First-principles data

crystal & symmetry & system & observed & method & result \\
\hline
B3 BeTe & - & +0.5% uniaxial strain parallel to [111] & - & DFT-PBEsol & electron effective mass 0.34 m_e \\
tantalum titanium carbide (Ta3TiC4) & #123 & - & - & DFT-PBEsol & intrinsic resistivity at 300 K 16.2 μΩ-cm \\
niobium iron antimonide (NbFeSb) & #216 & pressure: 12 GPa & - & DFT-PBEsol & Voigt–Reuss–Hill shear modulus 101.7 GPa; Hill Young's modulus E_H 266.7 GPa; elastic stiffness constant C11 420.5 GPa; elastic stiffness constant C12 143.9 GPa; elastic stiffness constant C44 82.58 GPa \\
AlB2-type TiB2 & #191 & under biaxial strain of -4.5% in the (0001) plane, other dimensions fixed & unstrained TiB2 (P6/mmm): resistivity 9 μΩ cm (298 K), resistivity 6.5 μΩ cm (single crystal, along c, 293 K) & DFT-PBEsol & phonon-limited in-plane resistivity ρ_ab at room temperature 3.730 μΩ-cm; phonon-limited resistivity along the c axis at room temperature 4.614 μΩ-cm; e-ph coupling constant 0.090; 300 K electron mean free path 58.52 nm \\